Calculated properties

[r2SCAN+rVV10 with HSE06 band edges] Ru (0001) in contact with anatase-structured TiO2 (101): electron barrier = 0.231 eV; vs experiment: Ru on TiO2 (rutile): Schottky barrier for electrons 0.1 eV (n-type, in air)
[r2SCAN+rVV10] Pd3S (110) (Cmcm)/OsSb2 (110) (Pnnm) stack: shortest distance across = 2.53 Å, interface dipole = 0.643 eV
[r2SCAN+rVV10] SrSiO3 (100) (C2/c)/Ca3V2O8 (100) (C2/m) stack, lattice match 2: work of separation = 1.43 J/m², shortest distance across = 2.16 Å, interface dipole = -1.60 eV
[r2SCAN+rVV10] FePt (001) (P4/mmm)/Ga2O3 (100) (C2/m) stack (remark: this method failed a lab check: work of separation): work of separation = 1.38 J/m²
[r2SCAN+rVV10 with HSE06 band edges] LaOF (100) (P4/nmm) grown on AlGaAs2 (100) (P-4m2) [zincblende (110)]: valence offset (film less substrate) = -3.42 eV, conduction offset (film less substrate) = 1.22 eV
[r2SCAN+rVV10 with HSE06 band edges] TiO2 (100) (P42/mnm) contacted by Cu (100) (Fm-3m), lattice match 3 (remark: this method failed a lab check: a barrier's change between two metals on one substrate): electron barrier = 0.465 eV, hole barrier = 2.91 eV
[r2SCAN+rVV10 with HSE06 band edges] monolayer GaTe on Co(0001) (remark: this method failed a lab check: a barrier's change between two contacts, against spectra): electron barrier = 0.573 eV, hole barrier = 1.55 eV
[r2SCAN with HSE06 band edges] Ag on Ga2AsP (110) (remark: this method failed a lab check: a barrier's change between two contacts on one III–V crystal; this method failed a lab check: a barrier's change between two nitrides or other such compounds on Si or Ge): electron barrier = 1.17 eV, hole barrier = 0.639 eV
[r2SCAN+rVV10 with HSE06 band edges] CuInSe2 (110) (I-42d) contacted by Mo5Si3 (110) (I4/mcm) (remark: this method failed a lab check: a barrier's change between two metals on one substrate): electron barrier = -0.301 eV, hole barrier = 1.04 eV
[HSE06 + spin-orbit coupling] interface of Si1−xSnx (x = 0.125) with Si1−xGex (x = 0.8125) (substrate: Si0.25Ge0.75(001)): calculated second layer's gap = 0.932 eV
[r2SCAN+rVV10 with HSE06 band edges] C (111) (Fd-3m) contacted by TaN (11-20) (P-6m2) (remark: this method failed a lab check: a barrier's change between two metals on one substrate): electron barrier = 3.83 eV, hole barrier = 1.47 eV
[r2SCAN+rVV10] HfTe3 (001) (P21/m)/TiSi2 (021) (Cmcm) stack: work of separation = 0.520 J/m², shortest distance across = 2.69 Å, contact potential = 0.167 eV
[r2SCAN+rVV10] TiN (001) in contact with Sc2Si2O7 (110) (remark: this method failed a lab check: a work of adhesion's change between two substrates): work of separation = 1.02 J/m², work of adhesion (at most twice the metal's surface energy) = 1.02 J/m², contact angle = 115 degrees
[r2SCAN+rVV10] MoS2 (0001) (P63/mmc)/La2O2S (0001) (P-3m1) stack: work of separation = 0.398 J/m², shortest distance across = 2.92 Å, interface dipole = 0.194 eV
[r2SCAN+rVV10 with HSE06 band edges] R-3m PdCoO2(01-12) on P63cm YInO3(11-20) (remark: this method failed a lab check: a barrier's change between two metals on one substrate): electron barrier = 0.722 eV, hole barrier = 2.85 eV
[r²SCAN] PdPt2Sc4 in No. 139: energy of formation = -1.02 eV/atom
[r2SCAN+rVV10] P4/nmm BaHCl(001) on I-42d CuGaS2(110): work of separation = 0.299 J/m², shortest distance across = 2.35 Å, interface dipole = -0.864 eV
[r2SCAN+rVV10] R-3m Y2C(0001) on P213 PdGa(111): work of separation = 3.31 J/m², shortest distance across = 2.89 Å, contact potential = -0.346 eV
[r2SCAN+rVV10] Im-3m Nb(100) on Cmce KO(010), fit 4 (remark: this method failed a lab check: work of separation): work of separation = 4.08 J/m²
[r2SCAN+rVV10] R-3 La4Ti3O12(10-14) on Fd-3m Ge(100): work of separation = 1.21 J/m², shortest distance across = 1.85 Å, interface dipole = -1.10 eV
[r²SCAN] HfV on top of HfO2 (remark: a learned potential made the glass; this method failed a lab check: effective work function on HfO₂): effective work function = 3.62 eV
[r2SCAN+rVV10] TiTe5 in Cmcm: volume = 31.9 Å³/atom
[r²SCAN] InAl2N3 in Cmc21: energy of formation = -1.11 eV/atom
[dielectric-dependent PBE0] 4H-SiC with a Ti0.7Nb0.3O2.15 overlayer (remark: a learned potential made the glass): calculated insulator gap = 5.05 eV